When ZrCu4Ge2 (No. 136) is calculated with r²SCAN, the unscreened plasma energy of free electrons is 4.01 eV, the least unscreened plasma energy over polarisations is 3.92 eV, the lowest plasmon is 16.87 eV, the sunlight absorbed by an opaque piece is 43 %, the daylight through a 10 nm film is 27 % and the width of hyperbolic range is 0.00 eV. When Y2Te4O11 (C2/c) is calculated with r²SCAN, the shear modulus is 41.2 GPa, the Young's modulus is 101 GPa, the Poisson ratio is 0.23, the density is 5.80 g/cm³, the hydrostatic bulk modulus is 55.6 GPa and the universal anisotropy index is 1.2. We ran r2SCAN+rVV10 on Sr8BiSb3I4 (No. 166) and found that its electrons per atom (filled shells, Sb 5p) is 5.0, its band centre from the valence band top (filled shells, Sb 5p) is -0.81 eV, its electrons per atom (filled shells, I 5p) is 5.7 and its band centre from the valence band top (filled shells, I 5p) is -4.08 eV. We ran HSE on Y2CuTe4 (No. 227) and found that its computed band gap with spin-orbit coupling is 0.00 eV.